rev-vdW-DF2 gives the reaction HfH(NH2)CpCl* → HfH(NH2)Cl* + (Cp)* on Hf/N-terminated HfN(100) (remark: this method puts whole depositions too far uphill) a reaction energy E_rxn, non-interacting separate adsorbates of 0.81 eV.
r2SCAN+rVV10//rev-vdW-DF2 gives the reaction Co(iPr-amd)2* → Co(CH3CH(CH3)NC(CH2)NCH(CH3)CH3)(iPr-amd)* + H* on Co/Si-terminated CoSi2(110) (iPr-amd: N,N'-diisopropylacetamidinate) (remark: this method puts whole depositions too far uphill; may be bound too weakly, as this method favours another spin) a reaction energy E_rxn, non-interacting separate adsorbates of -0.34 eV.
rev-vdW-DF2 gives CH3Br(ads) → CH3(ads) + Br(ads) on clean Si-terminated ZrSi2(021), axes c < a < b (remark: not checked against measurements) a reaction energy E_rxn, non-interacting separate adsorbates of -2.33 eV.
rev-vdW-DF2//r2SCAN+rVV10 gives the etch step (*N)2(*NH)SiF + HF(g) + NH3(g) → (*N)2SiF2···*NH2 + NH3(g) (HF adding across the Si-N back bond (to *NH), with NH3 as the proton's relay) on β-Si3N4(0001) with 6.0 × 10^14 cm⁻² OH and 6.0 × 10^14 cm⁻² NH (periodic surface cell, 1.50 nm² in area) (remark: not checked against measurements; the surface is metastable, as it has a lower form) a reaction energy from the separated reactants to the separated products of 0.30 eV, an energy change from the separated reactants to the products as adsorbed, desorption not included of -0.58 eV and a reaction energy of the product desorption step of 0.88 eV.
rev-vdW-DF2 predicts that the reaction Al(CH3)* → Al* + CH3* on Al-terminated Al3Ti(110) precovered with 5.7 Al(CH3) per nm² (slab area 1.4 × 10⁻¹⁴ cm² per cell) (remark: this method puts whole depositions too far uphill; the layer rearranges into a lower form than its reference; the layer has a lower arrangement that the search missed; the search may have missed a lower arrangement of the layer) has a reaction energy E_rxn, non-interacting separate adsorbates of -0.02 eV.
rev-vdW-DF2//r2SCAN+rVV10 gives the etch step (*Ge)SiI3 → *GeI + SiI2(g) (SiI2 leaving) on H-terminated Ge(111) (one H per surface Ge atom) (simulation box with 1.25 nm² in-plane area) (remark: not checked against measurements) a reaction energy, products adsorbed (before desorption) of 0.84 eV.
r2SCAN+rVV10//rev-vdW-DF2 gives the reaction HCHO* → HCO* + H* on Al-terminated D023-ZrAl3(110) (remark: not checked against measurements) a reaction energy E_rxn, non-interacting separate adsorbates of 0.40 eV.
optB88-vdW//rev-vdW-DF2 predicts that the reaction Ru(dmbd)(CO)3* + O* → Ru(CH3C(CH2)C(CH2)CH2)(CO)3* + OH* on Ru(10-15) (dmbd: 2,3-dimethylbutadiene) (remark: this method puts whole depositions too far uphill) has a reaction energy E_rxn, non-interacting separate adsorbates of 0.32 eV.
HSE06-D3(BJ)//r2SCAN+rVV10 gives the reaction O-H* + O-W(NtBu)2(NMe2)* → (O)2W(NtBu)2* + HNMe2 (later ligand exchange; following O-H* + W(NtBu)2(NMe2)2 → O-W(NtBu)2(NMe2)* + HNMe2; the grafted W is bonded to one O and two OH of the surface) on α-Al2O3(0001) hydroxylated to 15.3 bridging OH/nm² (simulation box cross-sectional area: 1.37 nm2) (remark: not checked against measurements) a reaction energy to separated products at the most favourable site found of 0.74 eV and an E_adsorbed products − E_reactants, before desorption of 0.01 eV.
rev-vdW-DF2//r2SCAN+rVV10 gives the etch step *AsH2 + *AsH → *As + AsH3(g) (AsH3 forming from AsH2 and a neighbouring AsH; once the site has reacted with 3 HCl) on GaAs(110) (clean surface) (simulation box with 1.35 nm² in-plane area) (remark: not checked against measurements; the initial surface may have a lower form; the product's form varies between like surfaces) a ΔE_rxn (to separated products) of 1.52 eV and a reaction energy, products adsorbed (before desorption) of 0.89 eV.
RPBE//rev-vdW-DF2 gives the reaction NHN* → N2* + H* on Pt(111) (remark: not checked against measurements) a reaction energy E_rxn, non-interacting separate adsorbates of -1.13 eV.
r2SCAN+rVV10//rev-vdW-DF2 gives cyclo[C(CH2CH3)(SiH3)CHCHCHCH]* dissociating to (EtCp)* + SiH3* on the nickel/silicon-terminated NiSi(010) surface (axes b < a < c) (remark: not checked against measurements; a pose with a barely broken bond is lower) a reaction energy E_rxn, non-interacting separate adsorbates of -0.23 eV.
r2SCAN+rVV10//rev-vdW-DF2 gives Ni(CH2CHCH2)* → Ni* + CH2CHCH2* on the Al-terminated (10-11) surface of Ni2Al3 (remark: this method puts whole depositions too far uphill) a reaction energy E_rxn, non-interacting separate adsorbates of 0.36 eV.
rev-vdW-DF2 gives decomposition of SiH3Cl* to SiH3* + Cl* on Co/Si-terminated CoSi(100) preloaded with 1.9 (Cp)/nm² (slab area 1.56 × 10⁻¹⁴ cm² per cell) (remark: not checked against measurements; it may split as it lands) a reaction energy E_rxn, non-interacting separate adsorbates of -0.09 eV.
r2SCAN+rVV10//rev-vdW-DF2 predicts that the elementary step 1,3-cyclohexadiene* → cyclo[CH2CHCHCHCHCH]* + H* over Ir(100) (chd: 1,3-cyclohexadiene) (remark: not checked against measurements) has a reaction energy E_rxn, non-interacting separate adsorbates of -1.10 eV.
RPBE//rev-vdW-DF2 predicts that the reaction Mo((CH3)3CN)2(N(CH3)2)2* + H* → Mo((CH3)3CN)2(N(CH3)2)* + HN(CH3)2* on Si-terminated Mo3Si(110) (remark: this method puts whole depositions too far uphill) has a reaction energy E_rxn, non-interacting separate adsorbates of -1.69 eV.
r2SCAN+rVV10//rev-vdW-DF2 gives the reaction Al(N(CH3)2)3Cl* → Al(N(CH3)2)2Cl* + N(CH3)2* on Al/Cu-terminated θ-CuAl2(101) (remark: this method puts whole depositions too far uphill; the surface itself rearranges) a reaction energy E_rxn, non-interacting separate adsorbates of -0.73 eV.
RPBE//rev-vdW-DF2 predicts that the reaction AlI2* → AlI* + I* on Al-terminated NiAl(100) (remark: this method puts whole depositions too far uphill; an adsorbate has partly split) has a reaction energy E_rxn, non-interacting separate adsorbates of -0.90 eV.
RPBE//r2SCAN+rVV10 gives the reaction C2H5* + H* → C2H6(g) (recombinative desorption) at two bonded surface atoms (In-C2H5 and N-H) on otherwise uncovered (10-10) surface of InN (slab model with a 1.61 nm² lateral cell) (remark: not checked against measurements) a ΔE_rxn (separated products) of 0.96 eV, an energy change of reaction up to the adsorbed products of 1.15 eV and an E_des (product) of -0.19 eV.
rev-vdW-DF2 predicts that the bond scission NH3(a) → NH2(a) + H(a) on Mo(321) with an ethylbenzene adlayer of 1.2 molecules/nm² (1.67 nm² cell, PhEt: ethylbenzene) (remark: not checked against measurements) has a reaction energy E_rxn, non-interacting separate adsorbates of -1.47 eV.
rev-vdW-DF2 gives the step in which adsorbed CH3C(O)CHCCCH and adsorbed O react to give adsorbed CH2C(O)CHCCCH and adsorbed OH on Rh(100) (remark: not checked against measurements) a reaction energy E_rxn, non-interacting separate adsorbates of -0.21 eV.
RPBE//r2SCAN+rVV10 gives the reaction O-InEt2* + O3 → O-InEt(OOOEt)* (oxidant's insertion; following O-H* + InEt3 → O-InEt2* + C2H6; the grafted In is bonded to one O and one OH of the surface) on α-cristobalite SiO2(101) surface with a single-silanol density of 4.9 nm⁻² (slab model with a 1.63 nm² lateral cell) (remark: not checked against measurements) an E(product) − E(separated reactants) of -2.21 eV and an energy of the product at the best site found, relative to the separated reactants of -2.40 eV.
HSE06-D3(BJ)//r2SCAN+rVV10 predicts that the reaction Al (second layer) + Ge (top layer) → Al (top layer) + Ge (second layer) (direct exchange between the top two layers; the two bonded atoms swap places directly, with no adatom or vacancy to help) on clean germanium-terminated silicon (001) surface, 2×1 (slab model with a 2.36 nm² lateral cell) (remark: not checked against measurements; its electronic state is in doubt; the reference surface relaxed to a lower form) has a ΔrE of -0.27 eV.
rev-vdW-DF2 predicts that the step Al(C2H5)3* → Al(C2H5)2* + C2H5* on the (001) surface of η2-CuAl (b < c < a) with Al/Cu termination (remark: this method puts whole depositions too far uphill) has a reaction energy E_rxn, non-interacting separate adsorbates of -0.40 eV.
r2SCAN+rVV10 gives the reaction Se-Se + H2S → Se-SH + H-Se of one molecule with one Se-Se bond in non-crystalline GeSe2 (at one 2.36 Å bond picked as typical, with the attacked Se bonded to 1 Se and 1 Ge, and the leaving Se to 1 Ge and 1 Se at an angle of 98° to the bond) (remark: this method missed its lab check on reaction energies; a learned potential made the glass) a ΔE_rxn (vs. free molecule + empty glass, negative = favourable) of 0.34 eV.
HSE06-D3(BJ)//r2SCAN+rVV10 gives the etch step *AsH2 + *AsH → *As + AsH3(g) (AsH3 forming from AsH2 and a neighbouring AsH; once the site has reacted with 3 HBr) on In0.5Ga0.5As(110) (clean surface) (simulation box with 1.46 nm² in-plane area) (remark: not checked against measurements; the alloy is an ordered stand-in; the initial surface may have a lower form; the product's form varies between like surfaces) a ΔE_rxn (to separated products) of 2.20 eV and a reaction energy, products adsorbed (before desorption) of 1.08 eV.
rev-vdW-DF2 gives the reaction NH3* → NH2* + H* on Sc/Si-terminated ScSi(010) (axes c < a < b) (remark: not checked against measurements) a reaction energy E_rxn, non-interacting separate adsorbates of -0.74 eV.
r2SCAN+rVV10 gives the reaction Si-O + H2S → Si-SH + H-O of one molecule with one Si-O bond in amorphous Si2N2O (at one 1.64 Å bond picked as typical, with the attacked Si bonded to 1 O and 3 N, and the leaving O to 2 Si at an angle of 114° to the bond) (remark: this method missed its lab check on reaction energies; a learned potential made the glass; other bonds change too; the attacked bond doesn't fully break) a ΔE_rxn (vs. free molecule + empty glass, negative = favourable) of 2.69 eV.
RPBE//rev-vdW-DF2 gives I elimination from adsorbed cyclo[CH(SiI)CHCHCHCH] to adsorbed cyclo[CH(Si)CHCHCHCH] plus adsorbed I on the Si-terminated Mo5Si3(110) surface (remark: not checked against measurements; a bond is so stretched that an adsorbate may be little more than its pieces) a reaction energy E_rxn, non-interacting separate adsorbates of -0.83 eV.
RPBE//r2SCAN+rVV10 gives the etch step (*O)(*Si)(*SiF)SiF + F2(g) → (*O)(*SiF)SiF2 + *SiF (F2 breaking the Si-Si back bond; O inserted in one of its back bonds) on Si(100)-(2×1), with one F on each dimer atom (1.18 nm² cell) (remark: not checked against measurements) an energy change on forming the product from the separated reactants of -6.75 eV.
r2SCAN on r2SCAN+rVV10 geometries gives the reaction S-S + HBr → S-Br + H-S of one molecule with one S-S bond in non-crystalline GeS2 (at one 2.06 Å bond picked for a low transition state, with the attacked S bonded to 1 S and 1 Ge, and the leaving S to 2 S at an angle of 107° to the bond) (remark: the same calculation in r2SCAN+rVV10 missed its lab check on reaction energies; a learned potential made the glass) a ΔE_rxn (vs. free molecule + empty glass, negative = favourable) of 1.03 eV.
RPBE//r2SCAN+rVV10 gives the reaction Ga(CH3)3(g) → Ga(CH3)2* + CH3* (dissociative adsorption; Ga(CH3)2 goes to the N atom and CH3 to the Al atom) at two top atoms that face each other across a trough (bare Al and bare N) on clean AlN(10-10) surface (slab model with a 1.23 nm² lateral cell) (remark: not checked against measurements) an E(product) − E(separated reactants) of -1.16 eV.